{"compound": "bare (111)-oriented Cu2O surface", "system": "ordered monolayer of the thiol C6HF5S (R-SH → RS* + H*, R = pentafluorophenyl, H* on a surface anion), molecules packed at 3.23 per nm², 2 to a cell", "method": "BEEF-vdW on rev-vdW-DF2 geometries", "remark": "this kind of calculation missed its lab check; such changes were mostly too negative; a non-stoichiometric surface may be more stable; the molecules pull a cation off the surface, and may etch it", "coating-induced work function change Δφ from the vacuum level shift under flat-band conditions [eV]": 0.21}
{"compound": "β-Si3N4 (0001) with surface densities of 6.0 nm⁻² for NH2 and 6.0 nm⁻² for NH", "system": "Al atom (bonded to 3 C, and to N of the surface) of intact adsorbed AlEt3, coverage 0.67 × 10¹⁴ cm⁻²", "method": "r2SCAN ΔSCF on r2SCAN+rVV10 geometries", "remark": "its lab check passed, but had no case like this; its calibration, in a metal, may not carry over", "BE(Al 2p3/2) relative to E_vac of the surface prior to adsorption (single-line experimental calibration) [eV]": 75.78}
{"compound": "WC", "space_group": "P-6m2, hexagonal", "system": "freestanding [0001]-oriented nanowire, 1.06 nm in diameter,, 24-atom W12C12 repeat unit, axial transport at 300 K", "method": "PBEsol on rescaled r2SCAN geometries", "remark": "not checked against measurements; functionals differ widely on its moments", "ballistic Landauer conductance at μ − EF = -0.2 eV [G₀]": 10.3, "ballistic Landauer conductance at μ − EF = -0.1 eV [G₀]": 8.51, "ballistic Landauer conductance at μ − EF = +0.1 eV [G₀]": 9.99, "ballistic Landauer conductance at μ − EF = +0.2 eV [G₀]": 9.85}
{"compound": "TiF adsorbed on Si/Ti-terminated Ti5Si3(0001)", "method": "optB88-vdW//rev-vdW-DF2", "remark": "the same calculation in rev-vdW-DF2 missed its lab check", "E_f [reference phases: Ti(s), HF(g), H2(g)] [eV]": -2.36}
{"compound": "Sc5Ge3", "space_group": "P63/mcm", "system": "r2SCAN structure", "method": "LAK", "specific Sharvin conductance, (0001) plane [×10¹⁵ S/m²]": 0.231, "specific Sharvin conductance, (10-10) plane [×10¹⁵ S/m²]": 0.200, "specific Sharvin conductance, (11-20) plane [×10¹⁵ S/m²]": 0.198, "specific Sharvin conductance, (10-11) plane [×10¹⁵ S/m²]": 0.228}
{"compound": "conversion of the ring species cyclo[CH2CH2CH2CH2CH2]* to cyclo[CH2CH2CH2CH2CH]* with release of H* onto Rh(111)", "method": "r2SCAN+rVV10//rev-vdW-DF2", "remark": "not checked against measurements; the slab's lower magnetic state isn't used", "reaction energy for separately adsorbed reactants and products [eV]": -0.14}
{"compound": "reaction Ta(N(CH3)2)3(NH)* → Ta(N(CH3)2)3* + NH* on N-terminated ε-TaN(10-11)", "method": "optB88-vdW//rev-vdW-DF2", "remark": "the same calculation in rev-vdW-DF2 missed its lab check; the saddle has no imaginary mode on a rigid slab", "reaction barrier measured from the adsorbed reactant [eV]": 1.08}
{"compound": "gaseous BMe(NEt2)", "system": "name: (diethylamido)(methyl)boron", "method": "ωB97X-D3(BJ)", "distance from central B to ligand C [Å]": 1.571, "B-N internuclear distance [Å]": 1.384, "angle C-B-N [deg]": 130}